Formula & System & Functional & Remark & Enthalpic barrier at 298 K from infinitely separated reactants along the triplet reaction path [kJ/mol] \\
\hline
gas-phase reaction CoCp(CO) + Si(OH)(OSiH3)3 → CoH(OSi(OSiH3)3)Cp(CO) & second reactant: a molecular model of a lone silanol; surface modeled: silica & ωB97M-V//ωB97X-D3(BJ) & not checked against measurements & 107.7 \\